Computed values

formula  space group  method  result
Sn2As2Te5  P-3m1  r2SCAN+rVV10, harmonic  softest optical mode frequency at the Γ point (r2SCAN, negative for an unstable mode) -53 cm⁻¹; highest Γ-point phonon frequency without LO-TO splitting (r2SCAN) 177 cm⁻¹; lowest r2SCAN vibrational frequency among modes that double the unit cell (negative for an imaginary mode) -3 cm⁻¹; frequency of the leading phonon instability in r²SCAN (negative, 0 if no mode is unstable) -53 cm⁻¹; maximum phonon energy ħω_max (r²SCAN) 179 cm⁻¹
hafnium vanadium fluoride (HfVF6)  Fm-3m, #225  harmonic phonons (r2SCAN, with PBEsol+U's Born charges)  softest optical mode frequency at the Γ point (r2SCAN, negative for an unstable mode) -11 cm⁻¹; highest Γ-point phonon frequency without LO-TO splitting (r2SCAN) 651 cm⁻¹; lowest r2SCAN vibrational frequency among modes that double the unit cell (negative for an imaginary mode) -9 cm⁻¹; maximum phonon energy ħω_max (r²SCAN) 654 cm⁻¹
Sc6CN2  C2/m, #12  r2SCAN, harmonic  softest optical mode frequency at the Γ point (r2SCAN, negative for an unstable mode) 176 cm⁻¹; highest Γ-point phonon frequency without LO-TO splitting (r2SCAN) 543 cm⁻¹; lowest r2SCAN vibrational frequency among modes that double the unit cell (negative for an imaginary mode) 67 cm⁻¹; frequency of the leading phonon instability in r²SCAN (negative, 0 if no mode is unstable) 0 cm⁻¹; maximum phonon energy ħω_max (r²SCAN) 599 cm⁻¹; r²SCAN mean phonon frequency 308 cm⁻¹
zirconium rhodium nitride (Zr3RhN)  Cmcm, #63  r2SCAN, harmonic  softest optical mode frequency at the Γ point (r2SCAN, negative for an unstable mode) 96 cm⁻¹; highest Γ-point phonon frequency without LO-TO splitting (r2SCAN) 468 cm⁻¹; lowest r2SCAN vibrational frequency among modes that double the unit cell (negative for an imaginary mode) 36 cm⁻¹; frequency of the leading phonon instability in r²SCAN (negative, 0 if no mode is unstable) 0 cm⁻¹; maximum phonon energy ħω_max (r²SCAN) 469 cm⁻¹; r²SCAN mean phonon frequency 217 cm⁻¹